Calculations on SiO2 [P6422] (+1.5% uniaxial strain along [1-100]) with DFT (r2SCAN) yield an average electron effective mass of 0.52 m₀. Measurements on SiO2 (amorphous) find an electron mass of 0.5 m_e (film, tunnelling effective mass, thermally grown thin oxide, Fowler-Nordheim tunnelling).
Calculations on Si2CGe [P-4m2] (+2% biaxial strain in the (001) plane) with PBE+D3(BJ) yield a lowest ω_opt(Γ) (< 0 if imaginary) of 148.1 1/cm.
With DFT (r2SCAN), we obtain for Ta2NbN3 [P-62m] (under biaxial strain of -1.5% in the (0001) plane) a calculated VBM–CBM gap of 0.0 eV.
With DFT-LDA, we obtain for Cd2Zn3SeTe4 [R3m] ([1-100] axis strained by -2.4%, remaining dimensions unchanged) a calculated VBM–CBM gap of 0.4 eV.
With SevenNet-l3i5 (machine-learned potential), we obtain for Ti3VO8 [C2/m] a Hill-averaged shear modulus GH of 90.63 GPa and a VRH Young's modulus of 238.7 GPa.
Calculations on GaAlSb2 [R3m] with DFT (PBEsol) yield a V/N of 29 Å³ per atom.
With DFT-LDA, we obtain for K2SeO [P6_3mc] a calculated VBM–CBM gap of 0.8 eV.
Calculations on CdSnS2 [I4/mcm] with DFT (PBE) (remark: doubtful: it relaxed to a cell whose proportions differ from the given one's by over 8%) yield a calculated VBM–CBM gap of 0.0 eV.